Calculated properties

crystal, symmetry, system, functional, binding energy of one added B atom [eV], volume that one added B atom takes up [Å³], change of the cell's net moment with one B atom added [μB]
tetragonal Zr₈C₄O, "P4̄m2, tetragonal", B in an interstitial position, r2SCAN, 1.58, 4.0, 0.00
hcp Ni, P63/mmc, interstitial B, r2SCAN, -0.31, 8.4, -2.09